First-principles data

monoclinic La6PtP2S3 (C2/m) by r2SCAN+rVV10 → La 5d partial density of states at the Fermi level per eV per La atom 0.83, La 4f partial density of states at the Fermi level per eV per La atom 0.090, Pt 5d partial density of states at the Fermi level per eV per Pt atom 0.10, P 3p partial density of states at the Fermi level per eV per P atom 0.080, S 3p partial density of states at the Fermi level per eV per S atom 0.062
hexagonal WCo5 (P-62m) by DFT (r2SCAN) → W 5d partial density of states at the Fermi level per eV per W atom 0.68, Co 3d partial density of states at the Fermi level per eV per Co atom 0.91
ZrTi6Mo2 (P-3m1) by DFT (r2SCAN) → Zr 4d partial density of states at the Fermi level per eV per Zr atom 0.60, Ti 3d partial density of states at the Fermi level per eV per Ti atom 1.14, Mo 4d partial density of states at the Fermi level per eV per Mo atom 0.65
Ni2Pt6Sn (C2/m) by DFT (r2SCAN) → Ni 3d partial density of states at the Fermi level per eV per Ni atom 1.26, Pt 5d partial density of states at the Fermi level per eV per Pt atom 0.66, Sn 5s partial density of states at the Fermi level per eV per Sn atom 0.067, Sn 5p partial density of states at the Fermi level per eV per Sn atom 0.16
monoclinic Ba3Mg4Ag2 (C2/m) by DFT (r2SCAN) → Ba 5d partial density of states at the Fermi level per eV per Ba atom 1.56, Ag 4d partial density of states at the Fermi level per eV per Ag atom 0.031
UHTeI (R3m) by r2SCAN+rVV10 → U 6d partial density of states at the Fermi level per eV per U atom 0.047, U 5f partial density of states at the Fermi level per eV per U atom 0.22, H 1s partial density of states at the Fermi level per eV per H atom 0.00, Te 5s partial density of states at the Fermi level per eV per Te atom 0.001, Te 5p partial density of states at the Fermi level per eV per Te atom 0.044, I 5p partial density of states at the Fermi level per eV per I atom 0.001
tetragonal ZrNi9Al2 (P4/mmm) by DFT (r2SCAN) → Zr 4d partial density of states at the Fermi level per eV per Zr atom 0.20, Ni 3d partial density of states at the Fermi level per eV per Ni atom 0.68, Al 3p partial density of states at the Fermi level per eV per Al atom 0.096
hexagonal Zr5ZnSn3 (P6_3/mcm) by DFT (r2SCAN) → Zr 4d partial density of states at the Fermi level per eV per Zr atom 1.02, Zn 3d partial density of states at the Fermi level per eV per Zn atom 0.016, Sn 5s partial density of states at the Fermi level per eV per Sn atom 0.011, Sn 5p partial density of states at the Fermi level per eV per Sn atom 0.12
trigonal Ni2RhSb6 (P-31m) by DFT (r2SCAN) → Ni 3d partial density of states at the Fermi level per eV per Ni atom 0.14, Rh 4d partial density of states at the Fermi level per eV per Rh atom 0.14, Sb 5s partial density of states at the Fermi level per eV per Sb atom 0.018, Sb 5p partial density of states at the Fermi level per eV per Sb atom 0.31
WFe22B6 (F-43m) by DFT (r2SCAN) → W 5d partial density of states at the Fermi level per eV per W atom 0.52, Fe 3d partial density of states at the Fermi level per eV per Fe atom 0.61, B 2p partial density of states at the Fermi level per eV per B atom 0.20
monoclinic TlCuMnTeSe2 (P2_1/m) by DFT (r2SCAN) → Tl 6s partial density of states at the Fermi level per eV per Tl atom 0.056, Tl 6p partial density of states at the Fermi level per eV per Tl atom 0.10, Cu 3d partial density of states at the Fermi level per eV per Cu atom 0.31, Mn 3d partial density of states at the Fermi level per eV per Mn atom 0.24, Te 5s partial density of states at the Fermi level per eV per Te atom 0.012, Te 5p partial density of states at the Fermi level per eV per Te atom 0.48
rhombohedral SrCo2Si (R-3m) by DFT (r2SCAN) → Sr 4d partial density of states at the Fermi level per eV per Sr atom 0.11, Co 3d partial density of states at the Fermi level per eV per Co atom 0.30, Si 3p partial density of states at the Fermi level per eV per Si atom 0.23
tetragonal NbCo5Al4 (P4/mmm) by DFT (r2SCAN) → Nb 4d partial density of states at the Fermi level per eV per Nb atom 0.75, Co 3d partial density of states at the Fermi level per eV per Co atom 0.38, Al 3p partial density of states at the Fermi level per eV per Al atom 0.10
orthorhombic Sc6Mg5In (Cmmm) by DFT (r2SCAN) → Sc 3d partial density of states at the Fermi level per eV per Sc atom 1.41, In 5s partial density of states at the Fermi level per eV per In atom 0.011, In 5p partial density of states at the Fermi level per eV per In atom 0.24
tetragonal LaPd4As3 (P4/mmm) by DFT (r2SCAN) → La 5d partial density of states at the Fermi level per eV per La atom 0.52, La 4f partial density of states at the Fermi level per eV per La atom 0.090, Pd 4d partial density of states at the Fermi level per eV per Pd atom 0.38, As 4s partial density of states at the Fermi level per eV per As atom 0.054, As 4p partial density of states at the Fermi level per eV per As atom 0.41
SrAg4Al4 (I4/m) by DFT (r2SCAN) → Sr 4d partial density of states at the Fermi level per eV per Sr atom 0.33, Ag 4d partial density of states at the Fermi level per eV per Ag atom 0.024, Al 3p partial density of states at the Fermi level per eV per Al atom 0.18
orthorhombic Ni6GeSb (Pmm2) by DFT (r2SCAN) → Ni 3d partial density of states at the Fermi level per eV per Ni atom 0.67, Ge 4s partial density of states at the Fermi level per eV per Ge atom 0.053, Ge 4p partial density of states at the Fermi level per eV per Ge atom 0.29, Sb 5s partial density of states at the Fermi level per eV per Sb atom 0.054, Sb 5p partial density of states at the Fermi level per eV per Sb atom 0.28
rhombohedral Mn3Ni4Zn (R-3m) by DFT (r2SCAN) → Mn 3d partial density of states at the Fermi level per eV per Mn atom 0.14, Ni 3d partial density of states at the Fermi level per eV per Ni atom 0.38, Zn 3d partial density of states at the Fermi level per eV per Zn atom 0.005
orthorhombic SrMgGa2 (Pnma) by DFT (r2SCAN) → Sr 4d partial density of states at the Fermi level per eV per Sr atom 0.48, Ga 4s partial density of states at the Fermi level per eV per Ga atom 0.028, Ga 4p partial density of states at the Fermi level per eV per Ga atom 0.49
rhombohedral La6RuIr2Pd (R3) by DFT (r2SCAN) → La 5d partial density of states at the Fermi level per eV per La atom 0.47, La 4f partial density of states at the Fermi level per eV per La atom 0.048, Ru 4d partial density of states at the Fermi level per eV per Ru atom 0.20, Ir 5d partial density of states at the Fermi level per eV per Ir atom 0.12, Pd 4d partial density of states at the Fermi level per eV per Pd atom 0.066
monoclinic Cu2ScS3 (C2/m) by DFT (r2SCAN) → Cu 3d partial density of states at the Fermi level per eV per Cu atom 0.63, Sc 3d partial density of states at the Fermi level per eV per Sc atom 0.18, S 3p partial density of states at the Fermi level per eV per S atom 0.64
cubic Ba2CaBiO6 (Fm-3m) by DFT (r2SCAN) → Ba 5d partial density of states at the Fermi level per eV per Ba atom 0.047, Ca 3d partial density of states at the Fermi level per eV per Ca atom 0.019, Bi 6s partial density of states at the Fermi level per eV per Bi atom 0.00, Bi 6p partial density of states at the Fermi level per eV per Bi atom 0.010, O 2p partial density of states at the Fermi level per eV per O atom 0.97
orthorhombic Er5Ni2Te2 (Cmcm) by DFT (r2SCAN) → Er 5d partial density of states at the Fermi level per eV per Er atom 1.01, Ni 3d partial density of states at the Fermi level per eV per Ni atom 0.37, Te 5s partial density of states at the Fermi level per eV per Te atom 0.011, Te 5p partial density of states at the Fermi level per eV per Te atom 0.11
orthorhombic Sr4Ag3Au (Pmm2) by DFT (r2SCAN) → Sr 4d partial density of states at the Fermi level per eV per Sr atom 0.72, Ag 4d partial density of states at the Fermi level per eV per Ag atom 0.029, Au 5d partial density of states at the Fermi level per eV per Au atom 0.042
tetragonal Hf4Ru5Al (P4/mmm) by DFT (r2SCAN) → Hf 5d partial density of states at the Fermi level per eV per Hf atom 0.12, Ru 4d partial density of states at the Fermi level per eV per Ru atom 0.15, Al 3p partial density of states at the Fermi level per eV per Al atom 0.16
tetragonal La4ScMg (P4/mmm) by DFT (r2SCAN) → La 5d partial density of states at the Fermi level per eV per La atom 0.87, La 4f partial density of states at the Fermi level per eV per La atom 0.095, Sc 3d partial density of states at the Fermi level per eV per Sc atom 0.91
La3Ga (P21/m) by DFT (r2SCAN) → La 5d partial density of states at the Fermi level per eV per La atom 0.89, La 4f partial density of states at the Fermi level per eV per La atom 0.12, Ga 4s partial density of states at the Fermi level per eV per Ga atom 0.027, Ga 4p partial density of states at the Fermi level per eV per Ga atom 0.37
YPt3Sb (I4mm) by DFT (r2SCAN) → Y 4d partial density of states at the Fermi level per eV per Y atom 0.36, Pt 5d partial density of states at the Fermi level per eV per Pt atom 0.28, Sb 5s partial density of states at the Fermi level per eV per Sb atom 0.040, Sb 5p partial density of states at the Fermi level per eV per Sb atom 0.46
orthorhombic Sc5AuSb2 (Pbam) by DFT (r2SCAN) → Sc 3d partial density of states at the Fermi level per eV per Sc atom 0.96, Au 5d partial density of states at the Fermi level per eV per Au atom 0.091, Sb 5s partial density of states at the Fermi level per eV per Sb atom 0.005, Sb 5p partial density of states at the Fermi level per eV per Sb atom 0.074
rhombohedral BaAg2Al (R-3m) by DFT (r2SCAN) → Ba 5d partial density of states at the Fermi level per eV per Ba atom 0.63, Ag 4d partial density of states at the Fermi level per eV per Ag atom 0.068, Al 3p partial density of states at the Fermi level per eV per Al atom 0.88
tetragonal U2Pd2Sn (P4/mbm) by DFT (r2SCAN) → U 6d partial density of states at the Fermi level per eV per U atom 0.60, U 5f partial density of states at the Fermi level per eV per U atom 1.43, Pd 4d partial density of states at the Fermi level per eV per Pd atom 0.15, Sn 5s partial density of states at the Fermi level per eV per Sn atom 0.018, Sn 5p partial density of states at the Fermi level per eV per Sn atom 0.34
tetragonal FeCu2Zn (P4mm) by DFT (r2SCAN) → Fe 3d partial density of states at the Fermi level per eV per Fe atom 0.63, Cu 3d partial density of states at the Fermi level per eV per Cu atom 0.10, Zn 3d partial density of states at the Fermi level per eV per Zn atom 0.010